Interstitial Co in C (space group Fd-3m) (charge -1) was studied in r²SCAN + T-matrix (remark: not checked against measurements), where its lowest phonon resonance frequency (sharp or broad resonance) in the scattering phase shifts equals 6.0 THz.
Within HSE06 (partly with r²SCAN force constants) + T-matrix, a Pt dopant on a Zn site in ZnO (zinc(II) oxide) (-1 charge state, spin 1/2, Pt relaxed off-center) (remark: not checked against measurements; the defect's scattering is probably a little low; a charged defect's resonance can depend on the cell's size; leaves out scattering by the defect's spin or reorientation) is found to have a lowest phonon resonance frequency (sharp or broad resonance) in the scattering phase shifts of 1.3 THz.
Within r²SCAN + T-matrix, an interstitial B atom in rutile germanium oxide (in the q = +3 charge state) (remark: not checked against measurements; the defect's scattering is probably a little low; a charged defect's resonance can depend on the cell's size) is found to have a lowest phonon resonance frequency (sharp or broad resonance) in the scattering phase shifts of 6.3 THz.
Within PBEsol (partly with r²SCAN force constants) + T-matrix, an interstitial C atom in cubic boron phosphide (charge state q = 0) (remark: not checked against measurements; from a small supercell, whose images affect the defect strongly; the force constants are rough) is found to have a lowest phonon resonance frequency (sharp or broad resonance) in the scattering phase shifts of 3.7 THz.
Within PBEsol (partly with r²SCAN force constants) + T-matrix, a W dopant on a Ga site in monoclinic gallia (on the octahedral Ga site, q = +2, 1 unpaired e⁻) (remark: not checked against measurements; the defect's scattering is probably a little low; a charged defect's resonance can depend on the cell's size; leaves out scattering by the defect's spin or reorientation) is found to have a lowest phonon resonance frequency (sharp or broad resonance) in the scattering phase shifts of 2.4 THz.
Within HSE06 (partly with r²SCAN force constants) + T-matrix, a Be dopant on a Ga site in rhombohedral ZnInGaO4 (indium gallium zinc oxide) (space group #160) (modeled as ordered, charge state q = -1) (remark: not checked against measurements; the defect's scattering is probably a little low; a charged defect's resonance can depend on the cell's size; the real, disordered material conducts heat much less well) is found to have a lowest phonon resonance frequency (sharp or broad resonance) in the scattering phase shifts of 2.5 THz.
An interstitial K atom in Si (silicon) (in the q = +1 charge state) was studied in PBEsol (partly with r²SCAN force constants) + T-matrix (remark: not checked against measurements), where its lowest phonon resonance frequency (sharp or broad resonance) in the scattering phase shifts equals 4.3 THz.
Within r²SCAN + T-matrix, a Co dopant on an Al site in AlN (aluminum nitride) (in the q = +2 charge state) (remark: not checked against measurements; the defect's scattering is probably a little low; a charged defect's resonance can depend on the cell's size) is found to have a lowest phonon resonance frequency (sharp or broad resonance) in the scattering phase shifts of 6.3 THz.